Simulation summary

r²SCAN+rVV10 run on TiPb₂S₆ in P3̄m1, N(S) (site 1 of 3), 16.7% N finished: net spin moment of the cell = 0.997 μB, largest spin moment on one atom = 0.504 μB
DFT (PBEsol) run on ordered AlP₀.₅As₀.₅ in P3m1, Hᵢ⁰, 36-atom cell (remark: doubtful) finished: net spin moment of the cell = 0.250 μB, largest spin moment on one atom = 0.031 μB
hybrid DFT (HSE06) run on corundum-type In₂O₃ (0001), 9.7 Å film finished: ionization energy = 7.55 eV; vs lab value: In2O3 (Ia-3): ionisation energy = 8.15 eV
r²SCAN+SOC run on Zr₂CN in P4/mmm, V(Zr)⁰ (next to 4 C and 2 N), 32-atom cell finished: density of states within about 0.4 eV of the Fermi level = 0.211 states/eV per atom
MACE-MPA-0 (machine-learned potential) run on PtNiAl3 in P3m1 finished: shear modulus (Hill average) = 75.24 GPa, Young's modulus (Hill average) = 192.9 GPa, elastic constant C11 = 226.9 GPa, elastic constant C12 = 95.38 GPa, elastic constant C13 = 97.33 GPa, elastic constant C33 = 304.1 GPa
DFT (PBEsol) run on Cu2GaBi in P-6m2, (11-20) surface, 4.1 Å film finished: mean distance to the nearest neighbour = 2.445 Å, distance between the film's outermost nuclei = 3.700 Å, shortest distance between two atoms = 2.357 Å
DFT (PBE) run on HfPdBi in I4mm, neutral Bi-on-Pd antisite, 27-atom cell finished: mean outward shift of the defect site's first shell of neighbours = 0.150 Å, largest shift of a host atom = 0.266 Å
DFT (PBEsol) run on fluorite-type NiSi₂ (111), 15.6 Å film finished: mean distance to the nearest neighbour = 2.316 Å, distance between the film's outermost nuclei = 13.79 Å, shortest distance between two atoms = 2.293 Å
DFT (PBEsol) run on Mo, (111)-oriented film, about 13 Å thick finished: work function = 3.60 eV
DFT (PBE) run on In₄NP₂As in R3m finished: lattice constant a = 4.094 Å, lattice constant c = 40.47 Å
HSE06@PBE run on akimotoite (MgSiO3) in R-3, (0001) surface, 18.3 Å film finished: electron affinity = 0.88 eV
vdW-DF run on WMoTe4 in Pmma, sheet, 3 layers finished: ionization energy = 4.80 eV
PBE+D3(BJ) run on Sb₄Se₃SI₄ in Pm finished: density = 5.782 g/cm³, mean distance to the nearest neighbour = 2.789 Å, lattice constant a = 8.577 Å, lattice constant b = 4.095 Å, lattice constant c = 10.33 Å, β of the conventional cell = 90.42 °
RPBE run on CrF₂ in P2₁/c finished: net magnetic moment = 1.33 μB/atom
DFT-LDA run on TaSnSe₄ in P3̄m1 finished: density of states within about 0.4 eV of the Fermi level = 0.325 states/eV per atom
r²SCAN+rVV10 run on Ni₅CuAl₆ (010) in Cmmm, 12.2 Å film finished: density of states within about 0.2 eV of the Fermi level = 0.419 states/eV per atom